Calculated properties

[PBEsol] F6GaTl (space group R-3): average electron effective mass = 0.53 mₑ
[optB88-vdW] SSn (space group P2_1/m), +1% isotropic strain within the (001) plane: average electron effective mass = 0.22 mₑ; vs experiment: unstrained SSn (orthorhombic, Pnma): electron mass 0.45 m_e (density-of-states)
[rigid-ion Morse (force field)] Ba2GeO4 (space group Ama2): Voigt–Reuss–Hill shear modulus = 17.88 GPa, polycrystalline Young's modulus (Hill) = 48.12 GPa, polycrystalline Poisson's ratio ν (Hill average) = 0.345, polycrystalline longitudinal sound velocity = 3.805 km/s, transverse sound velocity v_t of the polycrystalline aggregate = 1.850 km/s, elastic-constant Debye temperature T_D = 233.3 K
[r2SCAN] NiZn7 (space group Fm-3m), -2.4% isotropic strain within the (111) plane: near-Fermi-level density of states (DOS, window half-width ≈ 0.2 eV) = 0.254 states/eV per atom, E(ε) − E(0) = 12.10 meV/atom, average of the two in-plane principal stresses (tension taken as positive) = -5.914 GPa